Calculated properties

r2SCAN+rVV10 gives the cubic KBr (100)/cubic BaS (100) interface a work of separation of 0.569 J m⁻², a shortest film–substrate distance of 3.21 angstrom and an interfacial dipole of 0.101 eV.